First-principles data

Crystal; Space group; Case; Method; Remark; Result
platinum monosulfide (PtS); P4₂/m; temperature: 300; Boltzmann equation in PET-MAD, on a structure that the potential relaxed and DFT didn't; -; "MLIP-BTE ⟨κ_lat⟩ at 300 K 34.36 W/(m K); maximum directional lattice thermal conductivity κ_lat at T = 300 K (BTE with MLIP force constants) 36.06 W/(m K); smallest eigenvalue of κ_lat (ML potential, phonon BTE, T = 300 K) 30.94 W/(m K); MLIP-based Boltzmann-transport lattice thermal conductivity anisotropy (highest/lowest direction) at 300 K 1.17; mean lattice contribution to the thermal conductivity at 300 K with all elements monoisotopic (Boltzmann equation, machine-learnt potential) 36.99 W/(m K); average fractional linewidth Γ/ω at T = 300 K from the phonon BTE with an ML potential 0.15 %"
La1 Nb1 O6 Te1; P1̄; -; r2SCAN meta-GGA; -; r2SCAN Boltzmann-transport lattice thermal conductivity κ_l along the best-conducting direction at 300 K 3.79 W/(m K)
rhodium vanadate (RhVO₄); Cmcm; -; r2SCAN meta-GGA; -; enthalpy of formation -1.87 eV/atom
thallium(I) hexafluorophosphate (TlPF₆); P6₃/mmc; -; HSE06 hybrid DFT; -; calculated band-gap energy 7.06 eV
Hf3 N6 Nb1 Ti2; C2/m; -; r2SCAN meta-GGA; -; V/N 10.8 Å³/atom
Nb3 O6 Zr1; P6₃22; -; r2SCAN meta-GGA; -; net spin moment 0.00 Bohr magnetons per atom
silicon diiodide (SiI₂); P3̄m1; -; HSE06, on the structure from r²SCAN+rVV10, of the electrons alone, at long wavelengths; -; "optical birefringence from the HSE06 hybrid functional 0.698; HSE06 refractive index 2.798"
NaHoSe2; R-3m; -; r²SCAN+rVV10; -; V/N 24.8 Å³/atom
Al1 Os4 Si3; P4/mmm; (108) slab; DFT (PBEsol); -; workfunction 5.13 eV
Bi2 O4 Zn1; P4₂/mbc; -; r²SCANh; -; net spin moment 0.00 Bohr magnetons per atom
N1 Ra2; R3̄m; -; optB86b-vdW; -; V/N 37.0 Å³/atom
As17 Cd8 Mg2 Sb3; C2; (225̄) slab; r²SCAN+rVV10; may be polar; specific surface energy 0.66 J/m^2
CaRuO3; Pnma; (101) surface; r2SCAN meta-GGA; -; specific surface energy 1.45 J/m^2
Mn1 Re3; P6₃/mmc; -; r2SCAN meta-GGA; -; "E(lowest collinear) − E(noncollinear) 0.0 meV per magnetic atom; energy gain of noncollinear order at fixed geometry 0.0 meV per magnetic atom; stabilisation energy of non-coplanar magnetic order with respect to the lowest-energy planar or collinear order 0.0 meV per magnetic atom; E(trial's own order) − E(lowest order found, collinear or not) 0.0 meV per magnetic atom; m_net per magnetic atom (spins free to rotate) 0.00 Bohr magnetons; net magnetization after relaxing the spin orientations 0.00 T"
As6 Sn7 Te1; R3̄; -; r2SCAN meta-GGA; -; enthalpy of formation -0.05 eV/atom
Cs1 F4 H2 K1 Mg2; I4/mmm; -; r²SCAN+rVV10; -; V/N 13.7 Å³/atom
Au1 Ba2 P1; Cmcm; (201) slab; r²SCAN+rVV10; -; specific surface energy 0.64 J/m^2
PtGa4; Im-3m; -; r²SCAN, from the Fermi surface; -; average plasma frequency 7.79 eV
Al2 Mg1 O6 Si1; R3; temperature: 300, grain: 20; Boltzmann equation in r²SCAN; -; "direction-averaged lattice contribution to the thermal conductivity at 300 K from Boltzmann transport theory at the r2SCAN level 24.20 W/(m K); κ_lat along the lowest-conductivity axis (T = 300 K, BTE, r²SCAN) 22.94 W/(m K); anisotropy factor κ_lat(max)/κ_lat(min) at T = 300 K from the BTE with the r2SCAN meta-GGA 1.08; mean relative spectral width of the phonon modes at 300 K from Boltzmann transport theory at the r²SCAN level 0.87 %; coherence fraction κ_C/(κ_P + κ_C) at 300 K from r2SCAN BTE calculations 1.94 %; r2SCAN orientationally averaged lattice thermal conductivity κ_lat for 20 nm grains at 300 K 8.5 W/(m K)"
Ag2Ti2VO6(PO4); C2; -; HSE06 hybrid DFT; -; calculated band-gap energy 2.92 eV
O22 Ta1 Ti6 V3; P1; -; r²SCAN+U; -; V/N 10.6 Å³/atom
Cd2 Cu1 I1 Se2; P3m1; -; r2SCAN meta-GGA; -; "elastic shear modulus 14 GPa; E-modulus 39 GPa"
Lu2 S4 Zn1; R3̄m; -; r2SCAN meta-GGA; -; net spin moment 0.00 Bohr magnetons per atom
r-BS; R-3m; -; r²SCAN+rVV10; -; "thermal-conductivity-weighted median phonon mean free path at 300 K from r2SCAN BTE calculations 265.9 nm; lattice contribution to the thermal conductivity at 300 K (directional average, single isotope per element, r2SCAN + BTE) 173.41 W/(m K); four-phonon (4ph) share of scattering among the phonons responsible for heat transport at 300 K from the Peierls–Boltzmann equation in r2SCAN 2.2 %"